Simulation summary

tetragonal LaNiAlN (lanthanum nickel aluminum nitride) [P4/nmm, no. 129] by r²SCAN -> Ni quadrupolar coupling constant C_Q (absolute value) 1.39 MHz, max. NQR freq. (Ni) 0.693 MHz, EFG tensor eigenvalue V_zz for Al -3.21 ×10²¹ V/m², Al quadrupolar asymmetry parameter η_Q 0.00, Al quadrupolar coupling constant C_Q (absolute value) 11.4 MHz, max. NQR freq. (Al) 3.41 MHz
monoclinic BiMg2O4 (bismuth magnesium oxide) [C2/m, no. 12] by r²SCAN -> Mg quadrupolar coupling constant C_Q (absolute value) 6.19 MHz, max. NQR freq. (Mg) 1.81 MHz
monoclinic GeVI4 [C2/m, no. 12] by r2SCAN+U+rVV10 -> V quadrupolar coupling constant C_Q (absolute value) 0.379 MHz, max. NQR freq. (V) 0.081 MHz
trigonal Sc3SI4Br3 [P3m1, no. 156] by r2SCAN+rVV10 -> S quadrupolar coupling constant C_Q (absolute value) 0.834 MHz, max. NQR freq. (S) 0.417 MHz, EFG tensor eigenvalue V_zz for Br -15.2 ×10²¹ V/m², Br quadrupolar asymmetry parameter η_Q 0.15, Br quadrupolar coupling constant C_Q (absolute value) 113 MHz, max. NQR freq. (Br) 56.8 MHz
RbMn(PO4)2 [P-1] by r2SCAN+U -> Mn quadrupolar coupling constant C_Q (absolute value) 15.1 MHz, max. NQR freq. (Mn) 4.10 MHz, EFG tensor eigenvalue V_zz for P -3.74 ×10²¹ V/m², P quadrupolar asymmetry parameter η_Q 0.72
trigonal RbNiIO6 [P312, no. 149] by r²SCAN -> Ni quadrupolar coupling constant C_Q (absolute value) 6.41 MHz, max. NQR freq. (Ni) 3.21 MHz, EFG tensor eigenvalue V_zz for I 3.69 ×10²¹ V/m², I quadrupolar asymmetry parameter η_Q 0.00, I quadrupolar coupling constant C_Q (absolute value) 61.3 MHz, max. NQR freq. (I) 18.4 MHz
orthorhombic CsK2PtO2 (cesium potassium platinum oxide) [Pnnm, no. 58] by r2SCAN+rVV10 -> K quadrupolar coupling constant C_Q (absolute value) 5.23 MHz, max. NQR freq. (K) 2.64 MHz, EFG tensor eigenvalue V_zz for O -8.80 ×10²¹ V/m², O quadrupolar asymmetry parameter η_Q 0.09, O quadrupolar coupling constant C_Q (absolute value) 5.45 MHz, max. NQR freq. (O) 1.63 MHz
Sc2HfAs2 [P4/mbm] by r²SCAN -> Hf quadrupolar coupling constant C_Q (absolute value) 749 MHz, max. NQR freq. (Hf) 160 MHz, EFG tensor eigenvalue V_zz for As 3.92 ×10²¹ V/m², As quadrupolar asymmetry parameter η_Q 0.23, As quadrupolar coupling constant C_Q (absolute value) 29.5 MHz, max. NQR freq. (As) 14.9 MHz
triclinic Cs2Cu3CoF10 (cesium copper cobalt fluoride) [P-1, no. 2] by r2SCAN+U -> Co quadrupolar coupling constant C_Q (absolute value) 96.1 MHz, max. NQR freq. (Co) 20.5 MHz
monoclinic Sc-Pd-Cu compound ScPd2Cu2 [C2/m, no. 12] by r²SCAN -> Pd quadrupolar coupling constant C_Q (absolute value) 92.8 MHz, max. NQR freq. (Pd) 26.7 MHz, EFG tensor eigenvalue V_zz for Cu 1.16 ×10²¹ V/m², Cu quadrupolar asymmetry parameter η_Q 0.68, Cu quadrupolar coupling constant C_Q (absolute value) 6.18 MHz, max. NQR freq. (Cu) 3.32 MHz
tetragonal Ca-Y-Cu-Zn compound CaYCuZn [P4mm, no. 99] by r²SCAN -> Zn quadrupolar coupling constant C_Q (absolute value) 0.502 MHz, max. NQR freq. (Zn) 0.151 MHz
CsNbS6 [Cc] by r2SCAN+rVV10 -> Nb quadrupolar coupling constant C_Q (absolute value) 33.3 MHz, max. NQR freq. (Nb) 5.45 MHz